Crystal; Symmetry; System; Method; Remark; Result
bare (110) face of RuAl; -; "surface Ru atom (bonded to 6 Al and 4 Ru, and to 2 C of the adsorbate; 0.2 Å above the adsorbate-free surface's top heavy atom) beside intact adsorbed NiCp2, adsorbed at a surface density of 1.00 × 10¹⁴ per cm²"; r2SCAN+rVV10; partly dissociated, with a bond stretched by over 18%; "length of the shortest ruthenium–aluminum bond 2.55 Å; longest Ru–Al bond length 2.72 Å; shortest Ru–Ru bond length 2.91 Å; d_max(Ru–Ru) 3.15 Å; minimum Ru–C bond distance to the adsorbed species 2.26 Å; largest Ru(surface)–C(adsorbate) bond distance 2.34 Å"
alpha-quartz SiO2; P3221; Fe in an interstitial position, total magnetization (μB): 3 for q = +1, 4 for q = 0, metastable minimum for q = 0; HISS; such values missed their lab check; "vertical defect-to-conduction-band transition energy, initial charge 0 4.31 eV; vertical luminescence energy for valence-band hole capture, initial defect charge 0 4.67 eV"
unsupported w-ZnO(10-10) film (P6_3mc, 6 cation layers); -; 2×1 lateral cell, bare surfaces; one-shot HSE06 on r2SCAN+rVV10 orbitals and geometries; "this method missed its lab check; the k-mesh can miss a band edge"; ionisation potential from the bulk valence band maximum averaged over the two faces 7.31 eV
hydroxylated (-111) face of monoclinic-phase HfO2 bearing 2.3 terminal and 2.3 bridging OH groups per square nanometer; -; "C atom (bonded to 2 H and 2 C; one of 2 alike) of intact adsorbed butanal, adsorbed at a surface density of 0.76 × 10¹⁴ per cm²"; HSE06 ΔSCF on r2SCAN+rVV10 geometries; "not checked against measurements; a bond of the surface opens"; core-level C 1s binding-energy shift (relative to C bonded to 2 H and 2 C in gaseous butanal, 1.52 and 1.52 Å from its heavy neighbours) -1.19 eV
hydroxylated bixbyite In2O3(111) surface with 3.4 bridging OH groups per nm²; -; "Hf atom (in C9H24HfN3; bonded to 3 N, and to 2 O of the surface) of the adsorbed product of the step O-H* + Hf(NEtMe)4 → O-Hf(NEtMe)3* + HNEtMe, adsorbed at a surface density of 0.56 × 10¹⁴ per cm²"; PBEsol ΔSCF on r2SCAN+rVV10 geometries; "its lab check passed, but had no case like this; its calibration, in a metal, may not carry over; the product may have lower forms; less sure for a transition metal in a compound"; binding energy E_b of the hafnium 4f7/2 level with respect to the vacuum level of the surface without adsorbates (calibrated to one measured line) 19.19 eV
cyclo-[C(CCH3)CHCHCHCH] on Si-terminated CoSi2(111); -; -; rev-vdW-DF2; this method missed its lab check; formation energy w.r.t. CH4(g) + H2(g) 7.38 eV
gas-phase dissociation Si(nBu)F2 → Si(nBu)F + F; -; -; PBE0-D3(BJ)//ωB97X-D3(BJ); not checked against measurements; 0 K bond dissociation energy 5.22 eV
single H trapped at an O vacancy in amorphous In–Ga–O with an In:Ga cation ratio of 2:1; -; 8-site average, local environment 2 In + 1 Ga; HSE; "a learned potential made the glass; not checked against measurements"; "H incorporation energy per atom in the vacancy, referenced to H2 gas, charge 0 when empty and +1 when filled, Fermi level at the CBM (negative is favorable) -0.64 eV; H incorporation energy per atom in the vacancy, referenced to H2 gas, charge +2 when empty and +1 when filled, Fermi level at the CBM (negative is favorable) 0.08 eV"
GaAs; -; H in an interstitial position, minimum-energy geometry along the jump path; GGA-PBEsol; the same calculation in r2SCAN missed its lab check; "relaxation volume of the defect with charge -1, electron chemical potential at the VBM 1.6 Å3; relaxation volume ΔV_rel of the -1 charge state, Fermi energy at the conduction band edge -15.5 Å3"
surface reaction MoO2Cl2* + Si* ⟶ MoO2Cl* + SiCl* on the Mo(321) slab; -; -; optB88-vdW//rev-vdW-DF2; this method puts whole depositions too far uphill; reaction energy E_rxn, non-interacting separate adsorbates 0.72 eV
MoCl5 + BH3 → MoHCl4 + BH2Cl (gas-phase ligand exchange); -; -; transition-state theory with Eckart tunneling on CCSD(T)//ωB97X-D3(BJ); "not checked against measurements; in ωB97M-V at 300 °C it's limited by collisions, so only an upper bound; overstated, as the saddle lies below the reactants; its basis overbinds saddles with such heavy atoms, so the barrier is probably too low"; "log10 k_HPL at 100 °C (k in cm³/molecule/s) -9.2; log10 k_HPL at 200 °C (k in cm³/molecule/s) -9.2; log10 k_HPL at 300 °C (k in cm³/molecule/s) -9.4; log10 k_HPL at 400 °C (k in cm³/molecule/s) -9.8"
fluorine incorporated in place of oxygen in an amorphous oxide of In, Ga and Zn in the atomic ratio 3:1:1; -; O position, pre-defect bond distances (Å): 1.86 (Ga), 2.06 (Zn), 2.34 (In), 2.48 (In); HSE; "a learned potential made the glass; not checked against measurements; one site in one model"; "reaction energy for filling the oxygen vacancy with ½F2 (charge state 0 → +1, Fermi level at the CBM, negative if favorable) -5.12 eV; reaction energy for filling the oxygen vacancy with ½F2 (charge state +2 → +1, Fermi level at the CBM, negative if favorable) -3.32 eV"